Simulation summary

When Fe<sub>2</sub>O<sub>5</sub>Te [P2<sub>1</sub>/c, No. 14] is calculated with r2SCAN+U, the r.m.s. amplitude of vibration of iron parallel to the a axis at 298 K is 0.074 Å, the square root of the b-axis mean-square displacement of Fe at 298 K is 0.068 Å, the rms displacement of Fe along c at 298 K is 0.065 Å, the r.m.s. amplitude of vibration of tellurium parallel to the a axis at 298 K is 0.068 Å, the square root of the b-axis mean-square displacement of Te at 298 K is 0.076 Å and the rms displacement of Te along c at 298 K is 0.071 Å.